We ran rSCAN on rhombohedral CoRh₃As₄S₄ in R3 and found that its m_e* is 0.55 m0.

When trigonal PbGeSeO₆ in P312 is calculated with DFT-PBEsol, the m_e* is 0.40 m0.

We ran DFT (r2SCAN) on tetragonal AgZn₂GaTe₄ in I-42m and found that its m_e* is 0.10 m0.

We ran DFT (r2SCAN) on tetragonal ordered Cs₀.₅Rb₀.₅H in P4/mmm and found that its m_e* is 0.41 m0.

We ran DFT (r2SCAN) on RbAlBiH in R3m and found that its m_e* is 0.08 m0.

We ran rMS-RPBEl on trigonal PbGe₂Se₂Te in P3m1 and found that its m_e* is 0.21 m0.

When Kr (solid, Fm-3m) at ambient pressure is measured, the electron mass is 0.5 m_e (from Wannier series of methyl iodide impurity, impurity absorption spectra). When hexagonal Kr in P6₃/mmc (at 1.5 GPa) is calculated with DFT (LDA), the m_e* is 0.36 m0.

We ran MS-PBEl on orthorhombic CsKP₃ in Fmmm and found that its m_e* is 1.39 m0.

When SiC (α, P63mc) at ambient pressure is measured, the electron mass is 0.6 m_e (averaged effective mass). When 21R-SiC in R3m (at 4 GPa) is calculated with revTPSS, the m_e* is 0.48 m0.

We ran DFT (r2SCAN) on palmierite-type Sr₃V₂O₈ (+1% biaxial strain in the (10-10) plane) (remark: doubtful) and found that its m_e* is 2.20 m0.

We ran r²SCAN+D4 on triclinic C₁₈H₁₄O₂Se₂ in P-1 (+1.5% biaxial strain in the (001) plane) (remark: doubtful) and found that its m_e* is 1.11 m0.

We ran vdW-DF3-opt1 on trigonal BaSn₂Te₃ in P-3m1 (P3m1 order with 33% unlike pairs) and found that its m_e* is 0.23 m0.

We ran DFT-PBEsol on monoclinic CsInAs in C2/m and found that its m_e* is 0.25 m0.

We ran vdW-DF-C09 on monoclinic CdGeO₂ in Cm and found that its m_e* is 0.46 m0.

When orthorhombic SrZn₂O₃ in Immm is calculated with hybrid DFT (HSE06), the m_e* is 0.30 m0.

When β-CsPbBr₃ (-1.2% biaxial strain in the (001) plane) is calculated with BEEF-vdW, the m_e* is 0.26 m0.